Calculated properties

| compound | symmetry | theory | O K-edge linear dichroism [Mb] | E_CBM − E_peak for the first O K-edge XANES peak (BSE) [eV] |
|---|---|---|---|---|
| SbB3O6 | C2 | BSE on r²SCAN | 2.11 | 1.7 |
| zircon-type thulium phosphate | - | BSE on r²SCAN | 1.25 | 0.5 |
| hafnium tungstate | C2/c, monoclinic | BSE on r²SCAN | 2.01 | 1.4 |
| Mg2Zr5O12 | P-1, triclinic | BSE on r²SCAN | 2.10 | 0.9 |
| Pr2MoB2O9 | P-1, triclinic | BSE on r²SCAN | 2.56 | -1.3 |
| Ca3HgO4 | Pmmn, orthorhombic | BSE on r²SCAN | 2.14 | 0.4 |
| lanthanum cerate | Fd-3m, cubic | BSE on r²SCAN | 0.00 | 0.9 |
| LiTaO2 | P6_3/mmc, hexagonal | BSE on r²SCAN | 1.28 | 0.6 |